Calculated properties

Within PBEsol, ScZrAl [P4/nmm, tetragonal] is found to have a volume per atom of 20.3 Å³/atom.
Within DD-r2SCANH, PbHgSe2 [R3m] is found to have a calculated bandgap energy of 1.14 eV.